Simulation summary

| crystal | space group | method | percentage change in lattice constant a for a volume change of 1% | percent change in lattice parameter c per 1% change in volume |
|---|---|---|---|---|
| NbS2 | R-3m, No. 166 | r2SCAN+rVV10 | 0.15 | 0.70 |